Calculated properties

Calculations on Al4N3P in Cm (+0.75% shear strain between [010] and [100]) with DFT-HSE06 (remark: without LO-TO splitting) yield a highest zone-center phonon frequency of 666 cm-1.